First-principles data

AlAsO4 [I4_1md]; AFQMC on cohesion (with the RPA's size correction); E_coh (AFQMC) 5.17 eV per atom; correlation share of E_coh 44 %
rhombohedral CsGeBr3 [R3m]; AFQMC on cohesion (with the RPA's size correction); E_coh (AFQMC) 3.04 eV per atom; correlation share of E_coh 39 %
KBeSb [P-6m2]; AFQMC on cohesion (with the RPA's size correction); E_coh (AFQMC) 2.76 eV per atom; correlation share of E_coh 41 %
PbBr2 [Fm-3m]; AFQMC on cohesion (with the RPA's size correction); E_coh (AFQMC) 3.00 eV per atom; correlation share of E_coh 43 %; vs measured: PbBr2 (Pnma): cohesive energy 2.42 eV per atom (heats of formation)